| compound | symmetry | method | computed band gap [eV] |
|---|---|---|---|
| CsNaHgSe2 | No. 119 | DD-RSH-CAM | 1.85 |
| Sc3BiSe4Cl4 | No. 8 | r2SCAN+D3(BJ)-ATM | 2.25 |